Simulation summary

La5Cu4Al intermetallic (P4/mmm) was studied in PET-OMat-S (machine-learned potential), where its formation energy from the elements equals -0.18 eV per atom.
HfTa2VC3 (R3m) was studied in OFR2 (remark: doubtful: it includes the strain energy of another functional's geometry), where its formation energy from the elements equals -0.68 eV per atom.
AuCu6In intermetallic (P-6m2) was studied in optB88-vdW (remark: doubtful: it includes the strain energy of another functional's geometry), where its formation energy from the elements equals 0.02 eV per atom.
Within mBEEF, Ru3CuAl2 (P3m1) is found to have a formation energy from the elements of -0.17 eV per atom.
ZrHg2Sb (zirconium mercury antimonide) (I-4m2) was studied in GGA-PBEsol, where its formation energy from the elements equals -0.23 eV per atom.
Within HSE, PtSbSe (P2_13) (remark: doubtful: it includes the strain energy of another functional's geometry) is found to have a formation energy from the elements of -0.52 eV per atom.
Ba3NiO4 (barium nickel oxide) (R-3c) was studied in GAM (remark: doubtful: it includes the strain energy of another functional's geometry), where its formation energy from the elements equals -1.82 eV per atom.
Within r²SCAN, LiHfRhPb intermetallic (F-43m) is found to have a formation energy from the elements of -0.54 eV per atom.